Computed values

## ordered Sn0.25Si0.75 in C2, no. 5
PBE+SOC results
electronic density of states near the Fermi level (within about 0.2 eV): 0.167 states/eV per atom

## AgIn2 in I4/mmm, no. 139, started as Fmmm
PBEsol results
electronic density of states near the Fermi level (within about 0.2 eV): 0.435 states/eV per atom
average Fermi velocity: 11.48 10⁵ m/s

## Au2AgIn in P3m1, no. 156
PBEsol results
electronic density of states near the Fermi level (within about 0.2 eV): 0.243 states/eV per atom
average Fermi velocity: 10.43 10⁵ m/s
ħω_p (directional average): 6.882 eV
unscreened plasma energy in the basal plane: 6.771 eV
Drude plasma frequency for light polarized along c: 7.098 eV
direction-averaged resistivity scaling figure of merit (ρ0λ): 11.95 10⁻¹⁶ Ω m²

## HfCoNiSi2 in I-4m2, no. 119
r2SCAN results
electronic density of states near the Fermi level (within about 0.2 eV): 0.397 states/eV per atom
spin polarization near EF: 4.03 %
maximum local spin moment: 0.841 μ_B

## Ge7C in P3m1, no. 156, +0.8% biaxial strain in the (0001) plane
PBEsol results
remark: doubtful: the k-mesh, or the interpolation on it, may be too coarse
electronic density of states near the Fermi level (within about 0.2 eV): 0.111 states/eV per atom

## InGaNAs in P3m1
PBE results
electronic density of states near the Fermi level (within about 0.2 eV): 0.105 states/eV per atom

## ZnPbBi2 in P4/mmm, no. 123
LAK results
electronic density of states near the Fermi level (within about 0.2 eV): 0.467 states/eV per atom
average Fermi velocity: 10.21 10⁵ m/s

## RuCoSnAl in P4mm, -2% biaxial strain in the (001) plane
PBE results
electronic density of states near the Fermi level (within about 0.2 eV): 0.419 states/eV per atom
spin polarization near EF: 20.97 %
maximum local spin moment: 0.500 μ_B
E_strained − E_unstrained: 11.36 meV per atom
mean in-plane stress (negative in compression): -5.828 GPa

## selenium (Se) in C2/m, no. 12
optB88-vdW results
remark: doubtful: the k-mesh, or the interpolation on it, may be too coarse
electronic density of states near the Fermi level (within about 0.2 eV): 0.173 states/eV per atom
average Fermi velocity: 5.336 10⁵ m/s

## zinc silicon phosphide (ZnSiP2) in R3m, no. 160
PBEsol results
electronic density of states near the Fermi level (within about 0.2 eV): 0.144 states/eV per atom

## cobalt aluminide (CoAl) in R-3m, no. 166
PBEsol results
electronic density of states near the Fermi level (within about 0.2 eV): 0.897 states/eV per atom
average Fermi velocity: 3.481 10⁵ m/s
spin polarization near EF: -26.22 %
maximum local spin moment: 0.632 μ_B

## cubic perovskite SRO
PBE+rVV10L results
electronic density of states near the Fermi level (within about 0.2 eV): 0.460 states/eV per atom
spin polarization near EF: -1.25 %
maximum local spin moment: 1.245 μ_B
lab value: SrRuO3 (perovskite, Pnma): ordered moment 1.4 μB (for Ru, neutron diffraction)

## Na5NiSO2 in P4/mmm, no. 123
r2SCAN results
remark: doubtful: the average over energy may be far from the value at the Fermi level itself, and can even change the other way
electronic density of states near the Fermi level (within about 0.2 eV): 0.616 states/eV per atom

## hafnium disulfide (HfS2) in P63/mmc, no. 194
revTPSS results
remark: doubtful
electronic density of states near the Fermi level (within about 0.2 eV): 0.120 states/eV per atom

## TiNbGe2Si2 in C2, no. 5, +2.25% shear strain between [010] and [100]
PBEsol results
electronic density of states near the Fermi level (within about 0.2 eV): 0.280 states/eV per atom
E_strained − E_unstrained: 2.735 meV per atom
τ_shear: 2.630 GPa

## ZrTa4C5 in R-3m, no. 166, +2.4% uniaxial strain along [0001], other dimensions held
PBEsol results
electronic density of states near the Fermi level (within about 0.2 eV): 0.294 states/eV per atom
E_strained − E_unstrained: 10.74 meV per atom
uniaxial normal stress (compression negative): 12.57 GPa

## ZnPbPSb in Pmm2, no. 25
PBE results
electronic density of states near the Fermi level (within about 0.2 eV): 0.164 states/eV per atom
average Fermi velocity: 4.285 10⁵ m/s

## ordered Si0.5Ge0.25Sn0.25 in R3m, no. 160
PBE results
electronic density of states near the Fermi level (within about 0.2 eV): 0.058 states/eV per atom

## PbSi2C2Sn in P3m1, no. 156
WC results
electronic density of states near the Fermi level (within about 0.2 eV): 0.310 states/eV per atom

## copper thiophosphate (Cu3PS4) in Pm, no. 6, -1.6% biaxial strain in the (001) plane
rVV10 results
electronic density of states near the Fermi level (within about 0.2 eV): 0.391 states/eV per atom

## FeTi2Te3Se in Cm, no. 8
PBE results
electronic density of states near the Fermi level (within about 0.2 eV): 0.834 states/eV per atom
spin polarization near EF: -20.21 %
maximum local spin moment: 2.036 μ_B

## GaAlNP in Pmm2, +0.75% uniaxial strain along [100]
PBE results
remark: doubtful
electronic density of states near the Fermi level (within about 0.2 eV): 0.033 states/eV per atom

## Sm-type lithium, +2% uniaxial strain along [0001], other dimensions held
r2SCAN results
electronic density of states near the Fermi level (within about 0.2 eV): 0.460 states/eV per atom
average Fermi velocity: 8.415 10⁵ m/s
E_strained − E_unstrained: -0.663 meV per atom
uniaxial normal stress (compression negative): 0.320 GPa

## ZnC6 in P6/mmm, no. 191, on the lattice of AgC6
GFN1-xTB (tight binding) results
electronic density of states near the Fermi level (within about 0.2 eV): 0.040 states/eV per atom

## RuRhAl2 in P4/mmm, no. 123
WC results
electronic density of states near the Fermi level (within about 0.2 eV): 0.397 states/eV per atom
average Fermi velocity: 5.897 10⁵ m/s

## FeCo2Pd in P4mm, no. 99
PBE results
electronic density of states near the Fermi level (within about 0.2 eV): 0.865 states/eV per atom
average Fermi velocity: 3.342 10⁵ m/s
spin polarization near EF: -62.38 %
maximum local spin moment: 2.805 μ_B
ħω_p (directional average): 6.040 eV
unscreened plasma energy in the basal plane: 6.391 eV

## Au3Cu in Pm-3m, +2% uniaxial strain along [001]
r²SCAN+D4 results
electronic density of states near the Fermi level (within about 0.2 eV): 0.308 states/eV per atom
average Fermi velocity: 9.031 10⁵ m/s
E_strained − E_unstrained: 1.229 meV per atom
uniaxial normal stress (compression negative): 1.386 GPa

## WNb2C3 in P-3m1, no. 164, at 10 GPa
LDA (VWN) results
electronic density of states near the Fermi level (within about 0.2 eV): 0.399 states/eV per atom

## Ru3PtPdNi in Pmm2, no. 25
PBE results
electronic density of states near the Fermi level (within about 0.2 eV): 1.512 states/eV per atom

## PtCu in P4mm
LDA results
electronic density of states near the Fermi level (within about 0.2 eV): 0.753 states/eV per atom

## BiRuLa2O6 in R3, no. 146, at 5 GPa
PBE results
electronic density of states near the Fermi level (within about 0.2 eV): 0.361 states/eV per atom
spin polarization near EF: -98.20 %
maximum local spin moment: 0.770 μ_B

## Na4PNBr2 in P3m1
PBE results
electronic density of states near the Fermi level (within about 0.2 eV): 0.191 states/eV per atom